Calculated properties

With hybrid DFT (HSE06), we obtain for Cd on Ga's site next to a vacancy of N in wurtzite GaN (space group P63mc) (in its lowest form at each charge) (remark: not checked against measurements) a lowest eigenvalue of the elastic dipole tensor in charge state +2, with the Fermi level at the VBM (positive for lattice expansion) of 14.8 eV, a middle principal elastic dipole moment at charge +2, Fermi level at VBM (sign convention: positive expands the crystal) of 19.5 eV and a most positive principal value of the elastic dipole tensor for charge state +2, Fermi level pinned at the VBM (positive for an expansive defect) of 22.9 eV.